We ran r2SCAN+D4 on LiLa2AuO2Te2 in P-4m2, no. 115 and found that its average volume per atom is 21.5 Å^3/atom.
We ran HSE06 on Hg2Ge2Bi3As in C2, no. 5 and found that its theoretical E_gap is 0.00 eV.